- Tm2AlSi2 [Immm, no. 71]: r2SCAN mean atoms-in-molecules (AIM) charge on Tm 1.44 e, mean atoms-in-molecules (AIM) charge on Al 0.83 e, mean atoms-in-molecules (AIM) charge on Si -1.85 e
- W5Mo6Cr [Immm, no. 71]: r2SCAN mean atoms-in-molecules (AIM) charge on W -0.11 e, mean atoms-in-molecules (AIM) charge on Mo 0.03 e, mean atoms-in-molecules (AIM) charge on Cr 0.37 e